DFT results

transition-state theory on r2SCAN+rVV10 run on α-cristobalite SiO2(101) with 4.9 single silanols per nm², reaction O-Ta(OEt)4* + H2O → O-Ta(OH)(OEt)3* + EtOH (co-reactant's ligand exchange; following O-H* + Ta(OEt)5 → O-Ta(OEt)4* + EtOH; the grafted Ta is bonded to one O and one OH of the surface), 1.63 nm² cell (remark: this method missed its lab check on barriers; the products lie above the transition state) finished: log10 of the rate constant of crossing the barrier in s⁻¹ (from the adsorbed state, 100 °C) = 9.2, log10 of the rate constant of crossing the barrier in s⁻¹ (from the adsorbed state, 200 °C) = 9.9, log10 of the rate constant of crossing the barrier in s⁻¹ (from the adsorbed state, 300 °C) = 10.3, log10 of the rate constant of crossing the barrier in s⁻¹ (from the adsorbed state, 400 °C) = 10.6